Calculated properties

We ran hybrid DFT (HSE06) on a lead dopant on a tin site in Ca6Sn2O [Fm-3m] (substitution level 1/8) and found that its calculated width of the largest electronic gap close to EF is 0.677 eV and its calculated occupied-unoccupied gap is 0.677 eV.
When a (001)-oriented surface of Sc3As2S [Immm] (11.3 Å thick) is calculated with DFT (r2SCAN), the surface formation energy is 1.54 J m-2.
Measurements on bulk FePd3 (Pm-3m) find a band gap of 0 eV (a metal, no gap). When the (11-20) surface of FePd3 [R-3m] (6.8 Å film) is calculated with hybrid DFT (HSE06), the calculated band-gap energy is 0.00 eV.
When Zr2Mo3Si4 [P2_1/c] is calculated with DFT (PBEsol), the density of states within about 0.4 eV of the Fermi energy is 0.578 states/eV per atom.
When a (110)-oriented surface of Pd2AuZn [Fm-3m] (11.0 Å thick) is calculated with HSE03, the E_vac − EF is 4.80 eV.
We ran PBEsol+D3(BJ) on a sheet of In2SeS [Imm2] (1 layer) and found that its electron affinity χ is 4.34 eV.
We ran HSEsol on CuGaOS [P21/c] and found that its electron band mass is 0.21 m₀.
When the (0001) surface of Mg2PdAl [P63/mmc] (4.3 Å film) is calculated with mBEEF (remark: doubtful: it includes the strain energy of another functional's geometry), the surface formation energy is 0.90 J m-2.
We ran rev-vdW-DF2 on a gallium dopant on a zinc site in YRuZn2 [I4/mmm] (substitution level 1/16) and found that its density of states within about 0.4 eV of the Fermi energy is 0.393 states/eV per atom.
We ran hybrid DFT (HSE06) on a (100)-oriented surface of KLiS [P4/nmm] (12.8 Å thick) and found that its calculated minimum direct band gap is 3.409 eV.
When a neutral sulfur interstitial in NbW3S7Se [P3m1] (36-atom supercell) is calculated with vdW-DF-cx (remark: doubtful: the cells may differ in a second way, such as a distortion that only some of them made, so their differences needn't come from the stated change), the density of states within about 0.4 eV of the Fermi energy is 0.216 states/eV per atom.
We ran DFT (r2SCAN) on Pd3NiSb8 [R-3] and found that its mean atomic volume is 22.5 Å³/atom.
When the (11-20) surface of Mo2C [R-3m] (10.4 Å film) is calculated with WC, the density of states within about 0.2 eV of the Fermi energy is 0.877 states/eV per atom.
We ran Stillinger-Weber (force field) on Cd2Hg3Te5 [Imm2] and found that its lowest zone-center optical phonon frequency (negative if imaginary) is 35.01 cm⁻¹.
We ran hybrid DFT (HSE06) on Cd substituting for Ca in Ca2YAu2AgIn3 [Cm] (1 in 6) and found that its ΔE_sub is 1.36 eV.
We ran DFT (PBEsol) on a neutral nitrogen interstitial defect in Pd9Au2Zn [P4/mmm] (24-atom supercell) (remark: doubtful) and found that its density of states within about 0.4 eV of the Fermi energy is 0.871 states/eV per atom.